First-principles data

orthorhombic Sc3Mn2RhGe3 in Amm2 was studied in r2SCAN, where its 3d-projected electron count per Sc site in the occupied bands equals 1.9, its normalized first moment of the occupied Sc 3d projected density of states about E_F equals -2.17 eV, its 3d-projected electron count per Mn site in the occupied bands equals 5.6, its normalized first moment of the occupied Mn 3d projected density of states about E_F equals -3.26 eV, its 4d-projected electron count per Rh site in the occupied bands equals 8.4 and its normalized first moment of the occupied Rh 4d projected density of states about E_F equals -2.73 eV.
tetragonal LiNiGaF6 in P4_2nm was studied in r2SCAN+U, where its 2p-projected electron count per F site in the occupied bands equals 5.6 and its F 2p-band center vs. VBM (occupied states) equals -2.76 eV.
Within r2SCAN, monoclinic La6CN3F2 in C2/m is found to have a 5d-projected electron count per La site in the occupied bands of 1.7, a normalized first moment of the occupied La 5d projected density of states about E_F of -2.32 eV, a 4f-projected electron count per La site in the occupied bands of 0.2, a normalized first moment of the occupied La 4f projected density of states about E_F of -2.27 eV, a 2p-projected electron count per C site in the occupied bands of 3.1 and a normalized first moment of the occupied C 2p projected density of states about E_F of -1.52 eV.
orthorhombic RbOsCl2F6 in Pmmn was studied in r2SCAN+rVV10, where its 2p-projected electron count per F site in the occupied bands equals 5.5 and its F 2p-band center vs. VBM (occupied states) equals -3.96 eV.
Within r2SCAN, trigonal AgGa4Al7 in P-3m1 is found to have a 4d-projected electron count per Ag site in the occupied bands of 9.8, a normalized first moment of the occupied Ag 4d projected density of states about E_F of -5.78 eV, a 4s-projected electron count per Ga site in the occupied bands of 1.2, a normalized first moment of the occupied Ga 4s projected density of states about E_F of -5.58 eV, a 4p-projected electron count per Ga site in the occupied bands of 2.0 and a normalized first moment of the occupied Ga 4p projected density of states about E_F of -4.58 eV.
Within r2SCAN, monoclinic BaRh3As2 in C2/m is found to have a 5p-projected electron count per Ba site in the occupied bands of 6.0, a normalized first moment of the occupied Ba 5p projected density of states about E_F of -13.87 eV, a 4d-projected electron count per Rh site in the occupied bands of 8.4, a normalized first moment of the occupied Rh 4d projected density of states about E_F of -2.71 eV, a 4s-projected electron count per As site in the occupied bands of 1.6 and a normalized first moment of the occupied As 4s projected density of states about E_F of -11.86 eV.
orthorhombic Sc12Ni5In in Immm was studied in r2SCAN, where its 3d-projected electron count per Sc site in the occupied bands equals 1.9, its normalized first moment of the occupied Sc 3d projected density of states about E_F equals -1.45 eV, its 3d-projected electron count per Ni site in the occupied bands equals 8.9, its normalized first moment of the occupied Ni 3d projected density of states about E_F equals -2.30 eV, its 5s-projected electron count per In site in the occupied bands equals 1.3 and its normalized first moment of the occupied In 5s projected density of states about E_F equals -5.89 eV.
Within r2SCAN, rhombohedral Sr2CaTeO6 in R-3 is found to have a 5s-projected electron count per Te site in the occupied bands of 0.6, a Te 5s-band center vs. VBM (occupied states) of -8.52 eV, a 5p-projected electron count per Te site in the occupied bands of 1.2, a Te 5p-band center vs. VBM (occupied states) of -4.65 eV, a 2p-projected electron count per O site in the occupied bands of 5.2 and an O 2p-band center vs. VBM (occupied states) of -1.71 eV.
monoclinic BaY2Si3O10 in P2_1/m was studied in r2SCAN, where its 5p-projected electron count per Ba site in the occupied bands equals 5.9, its Ba 5p-band center vs. VBM (occupied states) equals -10.32 eV, its 4d-projected electron count per Y site in the occupied bands equals 1.1, its Y 4d-band center vs. VBM (occupied states) equals -2.76 eV, its 3p-projected electron count per Si site in the occupied bands equals 0.9 and its Si 3p-band center vs. VBM (occupied states) equals -3.96 eV.
Tl(H2S)(SH) in P-1 was studied in r2SCAN+rVV10, where its 6s-projected electron count per Tl site in the occupied bands equals 1.9, its Tl 6s-band center vs. VBM (occupied states) equals -4.01 eV, its 6p-projected electron count per Tl site in the occupied bands equals 0.9, its 1s-projected electron count per H site in the occupied bands equals 0.6, its H 1s-band center vs. VBM (occupied states) equals -5.50 eV and its 3p-projected electron count per S site in the occupied bands equals 4.5.
La2ScAu3Ge4 in P-4m2 was studied in r2SCAN, where its 5d-projected electron count per La site in the occupied bands equals 2.1, its normalized first moment of the occupied La 5d projected density of states about E_F equals -2.92 eV, its 4f-projected electron count per La site in the occupied bands equals 0.2, its normalized first moment of the occupied La 4f projected density of states about E_F equals -1.96 eV, its 3d-projected electron count per Sc site in the occupied bands equals 1.8 and its normalized first moment of the occupied Sc 3d projected density of states about E_F equals -2.08 eV.
Within r2SCAN+U, K2BaCu(NO2)6 in Fmmm is found to have a 3p-projected electron count per K site in the occupied bands of 6.0, a K 3p-band center vs. VBM (occupied states) of -13.44 eV, a 5p-projected electron count per Ba site in the occupied bands of 6.0, a Ba 5p-band center vs. VBM (occupied states) of -11.35 eV, a 3d-projected electron count per Cu site in the occupied bands of 9.3 and a Cu 3d-band center vs. VBM (occupied states) of -3.96 eV.
Within r2SCAN, monoclinic PbMgSi2O6 in C2/c is found to have a 6s-projected electron count per Pb site in the occupied bands of 1.9, a Pb 6s-band center vs. VBM (occupied states) of -4.92 eV, a 6p-projected electron count per Pb site in the occupied bands of 0.9, a Pb 6p-band center vs. VBM (occupied states) of -3.53 eV, a 3p-projected electron count per Si site in the occupied bands of 0.9 and a Si 3p-band center vs. VBM (occupied states) of -5.09 eV.
Within r2SCAN, tetragonal BaCaLa2Ru in P4/mmm is found to have a 5p-projected electron count per Ba site in the occupied bands of 5.9, a normalized first moment of the occupied Ba 5p projected density of states about E_F of -14.44 eV, a 5d-projected electron count per La site in the occupied bands of 2.4, a normalized first moment of the occupied La 5d projected density of states about E_F of -1.45 eV, a 4f-projected electron count per La site in the occupied bands of 0.2 and a normalized first moment of the occupied La 4f projected density of states about E_F of -1.48 eV.
Within r2SCAN+rVV10, triclinic C18H10F8 in P-1 is found to have a 2p-projected electron count per C site in the occupied bands of 2.6, a C 2p-band center vs. VBM (occupied states) of -5.71 eV, a 1s-projected electron count per H site in the occupied bands of 0.7, a H 1s-band center vs. VBM (occupied states) of -6.46 eV, a 2p-projected electron count per F site in the occupied bands of 5.1 and a F 2p-band center vs. VBM (occupied states) of -6.87 eV.
Within r2SCAN, tetragonal Y5Ir2Ga in I4/mcm is found to have a 4p-projected electron count per Ga site in the occupied bands of 2.7 and a normalized first moment of the occupied Ga 4p projected density of states about E_F of -1.54 eV.
Within r2SCAN, Mn2Rh in Pnma is found to have a 3d-projected electron count per Mn site in the occupied bands of 5.5, a normalized first moment of the occupied Mn 3d projected density of states about E_F of -3.14 eV, a 4d-projected electron count per Rh site in the occupied bands of 8.5 and a normalized first moment of the occupied Rh 4d projected density of states about E_F of -2.58 eV.
monoclinic RbYMnWO6 in P2_1 was studied in r2SCAN+U, where its 5d-projected electron count per W site in the occupied bands equals 3.0, its W 5d-band center vs. VBM (occupied states) equals -5.37 eV, its 2p-projected electron count per O site in the occupied bands equals 5.0 and its O 2p-band center vs. VBM (occupied states) equals -3.54 eV.
tetragonal Hf4AlGe7 in I-4m2 was studied in r2SCAN, where its 5d-projected electron count per Hf site in the occupied bands equals 3.3, its normalized first moment of the occupied Hf 5d projected density of states about E_F equals -2.94 eV, its 3p-projected electron count per Al site in the occupied bands equals 2.0, its normalized first moment of the occupied Al 3p projected density of states about E_F equals -4.25 eV, its 4s-projected electron count per Ge site in the occupied bands equals 1.3 and its normalized first moment of the occupied Ge 4s projected density of states about E_F equals -9.09 eV.
tetragonal Ba5Ga2Bi in I4/mcm was studied in r2SCAN, where its 5p-projected electron count per Ba site in the occupied bands equals 6.0, its normalized first moment of the occupied Ba 5p projected density of states about E_F equals -14.43 eV, its 4s-projected electron count per Ga site in the occupied bands equals 1.5, its normalized first moment of the occupied Ga 4s projected density of states about E_F equals -5.56 eV, its 4p-projected electron count per Ga site in the occupied bands equals 3.1 and its normalized first moment of the occupied Ga 4p projected density of states about E_F equals -1.07 eV.
Within r2SCAN+U, tetragonal CoNb2O6 in P4_2/mnm is found to have a 3d-projected electron count per Co site in the occupied bands of 7.1, a Co 3d-band center vs. VBM (occupied states) of -2.37 eV, a 4d-projected electron count per Nb site in the occupied bands of 2.4, a Nb 4d-band center vs. VBM (occupied states) of -4.28 eV, a 2p-projected electron count per O site in the occupied bands of 4.9 and an O 2p-band center vs. VBM (occupied states) of -2.95 eV.
tetragonal Ca2IrBiN in P4/mmm was studied in r2SCAN, where its 5d-projected electron count per Ir site in the occupied bands equals 7.7, its normalized first moment of the occupied Ir 5d projected density of states about E_F equals -2.67 eV, its 6s-projected electron count per Bi site in the occupied bands equals 1.9, its normalized first moment of the occupied Bi 6s projected density of states about E_F equals -10.86 eV, its 6p-projected electron count per Bi site in the occupied bands equals 4.4 and its normalized first moment of the occupied Bi 6p projected density of states about E_F equals -2.25 eV.
orthorhombic TmPdSn in Pnma was studied in r2SCAN, where its 5p-projected electron count per Sn site in the occupied bands equals 3.0 and its normalized first moment of the occupied Sn 5p projected density of states about E_F equals -2.81 eV.
ScCuIn in P-62m was studied in r2SCAN, where its 5p-projected electron count per In site in the occupied bands equals 2.7 and its normalized first moment of the occupied In 5p projected density of states about E_F equals -2.77 eV.